DFT results

1. baddeleyite-type HfO2, complex of a Lu-on-Hf substitution and a Si-on-Hf substitution, energetically preferred configuration in each charge state: HSE06 (remark: not checked against measurements) change in formation energy at a hydrostatic volume change of -1.5% (charge -1, Fermi level at the valence band top) 109 meV, change in formation energy at a hydrostatic volume change of +1.5% (charge -1, Fermi level at the valence band top) -98 meV, change in formation energy at -2% biaxial strain in the (001) plane (charge -1, Fermi level at the valence band top) 30 meV, change in formation energy at +2% biaxial strain in the (001) plane (charge -1, Fermi level at the valence band top) -154 meV, change in formation energy at -1% strain under uniaxial stress along [100] (charge -1, Fermi level at the valence band top) 112 meV, change in formation energy at +1% strain under uniaxial stress along [100] (charge -1, Fermi level at the valence band top) -119 meV
2. bare m-ZrO2(-111) surface, N atom (bonded to 2 H and N, and to Zr of the surface) of intact adsorbed N2H4, at a coverage of 0.75/nm²: HSE06 ΔSCF on r2SCAN+rVV10 geometries (remark: its lab check passed, but had no case like this) core-level N 1s binding energy (from the vacuum level of the adsorbate-free surface, calibrated to one measured line) 406.93 eV
3. GaN, complex of a Cd-on-Ga substitution and a Ga monovacancy, total magnetic moment 2 μB for q = +2 and 1 μB for q = +1: r2SCAN (remark: the same atoms are lower as another defect; one charge would lose its carrier to a band; such values missed their lab check) effective phonon energy (charge +2, along the +2/+1 configuration coordinate) 31 meV, relaxation energy (charge +1, from the geometry of charge +2) 0.44 eV, Huang Rhys factor (charge +1, from the geometry of charge +2) 12, effective phonon energy (charge +1, along the +2/+1 configuration coordinate) 29 meV, emission width at 0 K (electron capture at charge +2) 0.33 eV
4. the gas-phase abstraction Si(OCH3)4 + CH3 → Si(OCH2)(OCH3)3 + CH4: ωB97X-D3(BJ) activation entropy at 298 K and 1 bar (from separated reactants, doublet path) -131.2 J/(mol K), zero-point contribution to the activation enthalpy (from separated reactants, doublet path) -2.5 kJ/mol
5. self-trapped holes (a peroxide at charge +2) in amorphous Ga-Zn oxide (Ga:Zn = 1:1), mean over sites at the top of the valence band, Fermi level at the conduction band minimum, against the perfect film: HSE06 (relaxed in HSE06) (remark: a learned potential made the glass; not checked against measurements, and a related check on crystals missed) formation energy (charge +2) 4.43 eV, formation energy (charge +1) 2.54 eV
6. reaction Ni(CH2CHCH2)Cp(g) + 16 H2O(g) → Ni(s) + 8 CO2(g) + 21 H2(g): optB88-vdW//rev-vdW-DF2 (remark: this method missed its lab check, putting depositions too far uphill) electronic reaction energy 5.17 eV, reaction free energy with each gas at 1 bar (200 °C) -4.34 eV, reaction free energy with each gas at 1 bar (300 °C) -5.57 eV, reaction free energy with each gas at 1 bar (400 °C) -6.85 eV
7. bare W(110), Cl atom (in Cl2Ti; bonded to Ti, and to W of the surface; one of 2 alike) of the adsorbed product of the step TiCl3* → TiCl2* + Cl* (earlier: TiCl4 dissociates at its bond to Cl), coverage 0.88 per nm²: r2SCAN ΔSCF on r2SCAN+rVV10 geometries (remark: its lab check passed, but had no case like this; the product may have lower forms) core-level Cl 2p3/2 binding energy (from the Fermi level, calibrated to one measured line) 198.90 eV
8. rhombohedral ZnInGaO4 (R3m), Fe-on-Ga substitution, ordered supercell, q = 0, 5 unpaired spins, defect density 1e20 cm⁻³: r2SCAN + T-matrix and Boltzmann transport (remark: this method missed its lab check; leaves out scattering by the defect's spin or reorientation; the real, disordered material conducts heat much less well) mean phonon-defect scattering rate from the mass change alone (1.5 THz) 0.021 ns⁻¹
9. amorphous In-Ga oxide (In:Ga = 1:2), O atom (bonded to 1 In and 2 Ga; 2.84 Å from the defect) at interstitial H (charge +1; as a hydroxyl; nearest metals Ga at 2.4 Å, Ga at 2.5 Å, In at 3.0 Å, Ga at 3.2 Å and Ga at 3.3 Å): HSE06 on r2SCAN geometries (remark: such values missed their lab check; a learned potential made the glass; includes a lasting rearrangement of the glass) quadrupole coupling C_Q of ¹⁷O 5.72 MHz
10. oxygen vacancy (V_O) in amorphous tin zinc oxide with Sn:Zn = 1:1, 3 sites averaged, 2 Sn and 2 Zn around the O site: HSE06 (remark: a learned potential made the glass; not checked against measurements) lowest single-hop barrier (charge +2, the vacancy moves) 0.59 eV
11. gas-phase dissociative electron attachment e⁻ + LaCl2(NHtBu) → LaCl(NHtBu)⁻ (rearranged) + Cl: r2SCAN-D4//ωB97X-D3(BJ) (remark: not checked against measurements) thermochemical threshold energy at 0 K 4.45 eV
12. pristine Rh(111), ordered monolayer of the alkyne C14H26 (R-C≡CH → RCC* + ½ H2, R = dodecyl), surface density 4.6 molecules per nm², 2 in each cell: rev-vdW-DF2 (remark: this kind of calculation missed its lab check; such changes were mostly too negative) change in work function on coating -1.46 eV